{"formula": "Ru(0001) with a quarter monolayer of atomic oxygen adsorbed at hcp hollows in a (2×2) arrangement", "case": "Cl atom (bonded to 3 Ru of the surface) of reacted SOCl2 (split into OS (on Ru) and 2 × Cl (on Ru)), coverage 0.99 per nm²", "xc": "r2SCAN on r2SCAN+rVV10 geometries", "remark": "other products may be lower", "Bader charge of Cl (ground state) [e]": -0.40, "Bader charge of Cl (with the core hole, counting its charge) [e]": 0.01, "adsorbate's gain of Bader electrons with the core hole (which overstates the charge transfer)": 0.64}
{"formula": "pristine surface of amorphous Al2O3", "case": "Cl atom (bonded to Al of the surface) of reacted AlMe2Cl (split into C2H6Al (on Al and O) and Cl (on Al)), coverage 0.90 per nm²", "xc": "r2SCAN on r2SCAN+rVV10 geometries", "remark": "one small patch, and a learned potential made the glass; other products may be lower", "Bader charge of Cl (ground state) [e]": -0.81, "Bader charge of Cl (with the core hole, counting its charge) [e]": 0.00, "adsorbate's gain of Bader electrons with the core hole (which overstates the charge transfer)": 0.15}